Compound & Space group & Method & Modulus of rigidity (G) [GPa] & Elastic modulus [GPa] \\
\hline
YRu2CP & Cmcm & r2SCAN+rVV10 & 89 & 234 \\
Nd4O4Se3 & Amm2, orthorhombic & r2SCAN+rVV10 & 33 & 89 \\
triclinic CaGe2O5 & - & r2SCAN & 65 & 167 \\
Co2PtTe6 & P-31m, trigonal & PBEsol & 30 & 78 \\
Ba2ThO4 & Pbca & r2SCAN & 34 & 90 \\
ScMg2Cu & Cmcm, orthorhombic & r2SCAN & 29 & 74 \\
BaInP & Pnma, orthorhombic & r2SCAN & 27 & 66 \\
HfGaGe & Cmcm, orthorhombic & r2SCAN+rVV10 & 79 & 195 \\
PdRh2Se4 & C2/m, monoclinic & r2SCAN+rVV10 & 32 & 85 \\
LaCu4Si2 & Cmmm & r2SCAN & 66 & 167 \\
La6CoSn2 & Fm-3m & r2SCAN & 23 & 59 \\
CaZn2N2 & P-3m1, trigonal & r2SCAN+rVV10 & 93 & 227 \\